[r2SCAN+rVV10//PBE0-D3(BJ)] the gas-phase reaction cyclo[C(CH2CH3)CH2CH2CH2CH] → cyclo[C(CH2)CH2CH2CH2CH] + CH3: reaction enthalpy at 298 K = 273.8 kJ/mol
[DFT-PBEsol] hydroxylated α-Al2O3(0001), with 15.3 bridging OH per nm², band of the bend of OH bonded to two Al (mixed with the bend of OH bonded to two Al and Hf; the higher in wavenumber of 2 such; 5 modes per cell) at the reacting site after the step O-H* + HfI4 → O-HfI3* + HI, 1.4 nm² cell (remark: not checked against measurements; the product may have lower forms): infrared intensity (per cell, field normal to the surface) = 28 km/mol
[HSE06-D3//r2SCAN+rVV10] MeOH adsorbed on bare monoclinic WO3(001), intact molecule, surface coverage 0.92 nm^-2: adsorption energy (negative if bound) = -1.11 eV
[collision-limit rate theory on ωB97M-V//ωB97X-D3(BJ)] protonolysis reaction ZnCl₂(g) + N₂H₄(g) → Zn(NH₂NH)Cl(g) + HCl(g) (remark: this method missed its lab check on rates; no saddle was found, and the real rate may be far lower): log10 of an upper bound on the rate constant in cm³ molecule⁻¹ s⁻¹ (100 °C, high-pressure limit) = -23.9, log10 of an upper bound on the rate constant in cm³ molecule⁻¹ s⁻¹ (200 °C, high-pressure limit) = -20.6, log10 of an upper bound on the rate constant in cm³ molecule⁻¹ s⁻¹ (300 °C, high-pressure limit) = -18.5, log10 of an upper bound on the rate constant in cm³ molecule⁻¹ s⁻¹ (400 °C, high-pressure limit) = -16.9